DFT results

CaMgSe₂ (C2/m)
functional: MACE-MPA-0 (machine-learned potential)
cell volume per atom: 28 A^3/atom

MnSnAl (P42/mmc)
functional: HSE06
remark: doubtful
cell volume per atom: 21 A^3/atom